Simulation summary

When the elementary step cyclo[CCH(O)CHCHCH]* + O* -> cyclo[C(O)CCHCHCH]* + OH* on the Cu(111) surface is calculated with RPBE//rev-vdW-DF2, the activation barrier from the separately adsorbed reactants is 0.58 eV. When the reaction O-WCl4* + H2O + H2O → O-WCl3(OH)* + HCl + H2O (co-reactant's ligand exchange; following O-H* + WCl5 → O-WCl4* + HCl; the grafted W is bonded to one O and one OH of the surface) on α-cristobalite SiO2(101) with 4.9 single silanols per nm² (1.63 nm² cell) is calculated with r2SCAN+rVV10 (remark: not checked against measurements), the co-adsorption energy of both molecules before reaction (negative if bound) is -2.13 eV, the reaction energy (from the separated reactants to the separated products) is 0.14 eV, the reaction energy (from the separated reactants to the separated products, at the best site found) is -0.11 eV, the reaction energy (from the separated reactants to the adsorbed products, before desorption) is -0.82 eV and the desorption energy of both gaseous products is 0.96 eV. We ran PBEsol on HSE06 geometries on a Ta dopant on a Hf site next to an In dopant on a Hf site in monoclinic hafnia [P2_1/c, no. 14] (charge +1, spin 1/2, about C1 symmetry, nucleus: Hf with 7 O at 2.04 to 2.23 Å, 2.23 Å from the atom with the most spin) (remark: the isotropic part lacks core polarization) and found that its isotropic ¹⁷⁷Hf hyperfine coupling a is -11.2 MHz and its axial ¹⁷⁷Hf hyperfine coupling b (A∥ = a + 2b) is -0.38 MHz. When an In atom (bonded to 6 O; 3.79 Å from the defect) at an O vacancy holding one H (charge -1; as H on metal; the missing O was bonded to 1 In, 1 Ga and 2 Zn; nearest metals Zn at 1.6 Å, Ga at 1.7 Å, Zn at 2.0 Å, In at 2.6 Å and Zn at 3.2 Å) in amorphous 4:2:3 indium-gallium-zinc oxide is calculated with HSE06 on r2SCAN geometries (remark: such values missed their lab check, which had only other elements; a learned potential made the glass; it may ionize in a larger cell; metals trap two of the electrons, and in HSE06 such forms are almost never as stable as charge +1), the quadrupole coupling C_Q of ¹¹⁵In is -201 MHz.